zinc-blende boron nitride, calcium–vacancy pair moving on the boron sublattice, path: the lowest for long-range travel, charge -4 by GGA-PBEsol (remark: not checked against measurements) => migration energy barrier 3.77 eV, migration volume (positive if pressure raises the barrier) 0.2 Å^3, strain derivative of the migration barrier for biaxial strain in the (001) plane (tensile positive), minimum over orientations -128 meV/%, highest slope of migration energy vs. tensile biaxial strain in the (001) plane among hop orientations 212 meV/%, minimum strain derivative of the migration barrier over orientations, uniaxial stress along [110] (tensile strain positive) -225 meV/%, (∂E_m/∂ε)_max over orientations, uniaxial stress along [110], tension positive 210 meV/%
Si2Cl6* dissociation to 2 SiCl3* on the Si termination of Mo3Si(110), precovered with 17.7 Mo per nm², slab cell with a surface area of 1.35 nm² by RPBE//rev-vdW-DF2 (remark: only an estimate, as no saddle converged; a reactant or product has no intact minimum; the clean surface's value is doubtful; it binds differently on the clean surface) => TS energy shift, covered minus clean surface, gas-referenced -1.71 eV
GaSb (gallium(III) antimonide), gallium on the antimony site, energetically preferred configuration in each charge state by HSE06 hybrid DFT (remark: not checked against measurements) => (-1/-2) defect level above the top of the valence band 0.20 eV, linear pressure coefficient of ε(-1/-2) − E_VBM 4 meV/GPa, ∂(E_CBM − ε(-1/-2))/∂P 149 meV/GPa
P-doped ZnO (P63mc, 6.25% of Zn sites substituted, 2.6×10²¹ cm⁻³), periodic array of neutral dopants, undoped r2SCAN lattice, site symmetry m, no SOC by r2SCAN meta-GGA (remark: the same calculation in HSE06 missed its lab check) => calculated doped-minus-undoped band gap difference using the host-like band edges 0.599 eV